Formula, Symmetry, System, Theory, Remark, Result
CuSnGe, "F-43m, cubic", -, PET-OMAD-S (machine-learned potential), -, bulk modulus B0 77 GPa
CoNiCu2, "P4/mmm, tetragonal", -, LDA (VWN), -, magnetic moment per atom 0.55 Bohr magnetons per atom
Ti2PdAg, P4/mmm, -, r²SCAN, doubtful, density of states within about 0.2 eV of the Fermi energy 1.192 states/eV per atom
Zn4Hg2S5Se, "R3m, rhombohedral", ε_biax = +1% in the (0001) plane, Stillinger-Weber (force field), -, wavenumber of the lowest-lying optical phonon at the Brillouin zone centre (negative if imaginary) 32.61 1/cm
ordered Al0.6Ga0.4P0.2As0.8, "Imm2, orthorhombic", at 0.5 GPa, GGA-PBEsol, -, V/N 22.1 Å³ per atom
PdPbF6, R-3, -1% biaxial strain in the (0001) plane, PET-MAD-S 1.6+D3(BJ) (machine-learned potential), -, "strain-induced change in total energy 0.427 meV/atom; average in-plane normal stress (+ tensile, − compressive) -0.472 GPa"
L21 InPd2Mn, -, -, LAK, -, magnetic moment per atom 1.11 Bohr magnetons per atom
Mg4KSb3, "P4/mmm, tetragonal", -, GGA-PBEsol, without LO-TO splitting, top zone-centre optical mode 273 1/cm
Al4GaInN6, "P3m1, trigonal", -, r²SCAN, -, formation enthalpy -1.14 eV atom⁻¹
Cs2GaF5, P4/mmm, -, HISS, -, V/N 21.7 Å³ per atom
PtK2S2, "Cmc2_1, orthorhombic", at 2 GPa, evGW0@r²SCAN, -, calculated energy gap 3.00 eV
AlGa2As3, "P3m1, trigonal", -, LDA, -, calculated lowest direct band-gap energy E_dir 0.765 eV